First-principles data

Formula	Space group	Case	Functional	Remark	Smallest-magnitude principal value of the ²⁹Si hyperfine tensor [MHz]	²⁹Si A-tensor principal component of second-largest magnitude [MHz]	²⁹Si principal hyperfine coupling constant of largest magnitude [MHz]
β-Si3N4	P63/m	O_i–C_N pair, charge 0, spin 1/2, on the N site with 3 Si at a mean 1.74 Å, about Cs symmetry, nucleus: Si with 3 N at 1.71 to 1.74 Å and 1 C at 1.85 Å, 2.4 Å from the atom with the most spin	DFT-HSE06	the isotropic part lacks core polarization	4.34	5.60	7.15
zinc blende SiGe	-	V_Si–P_Ge pair, an ordered alloy, charge -2, spin 1/2, about Cs symmetry, nucleus: Si with 4 Ge at 2.40 Å, 6.24 Å from the atom with the most spin, mean of 2 alike	DFT-HSE06	the isotropic part lacks core polarization	-5.75	-6.05	-8.89
α-quartz SiO2	P3221	N on O's site next to N on O's site, charge -1, spin 1/2, about C1 symmetry, nucleus: Si with 1 N at 1.63 Å and 3 O at 1.64 to 1.65 Å, 3.56 Å from the atom with the most spin	DFT-HSE06	HSE06, which gave the structure, may spread the hole too far; the isotropic part lacks core polarization	9.17	14.8	15.5
diamond cubic Si	Fd-3m	vacancy of Si next to interstitial O, charge -1, spin 1/2, about C2v symmetry, nucleus: Si with 3 Si at 2.33 to 2.38 Å, with the most spin, mean of 2 alike	DFT-HSE06	the isotropic part lacks core polarization	-373	-376	-458
Si2N2O	Cmc21	V_N, charge 0, spin 1/2, about C1 symmetry, nucleus: Si with 1 O at 1.62 Å and 3 N at 1.72 to 1.73 Å, 3.04 Å from the atom with the most spin	DFT-HSE06	a lower, rearranged state exists; the state is in doubt; the isotropic part lacks core polarization	-25.1	-25.2	-30.7
InGaZnO4	P2/m	Zn_Ga–Si_Ga pair, Ga and Zn ordered in rows, charge +1, spin 1/2, about C1 symmetry, nucleus: Si with 4 O at 1.64 to 1.68 Å, part of the defect, 5.18 Å from the atom with the most spin	DFT-HSE06	the isotropic part lacks core polarization	-0.10	0.16	0.19
4H-SiC	P63mc	Co_Si, 4H polytype, charge 0, spin 1/2, on the hexagonal site of Si, about Cs symmetry, nucleus: Si with 4 C at 1.88 to 1.90 Å, 3.06 Å from the atom with the most spin, mean of 4 alike	DFT-HSE06	may be spin-contaminated; the isotropic part lacks core polarization	-10.4	-11.7	-13.5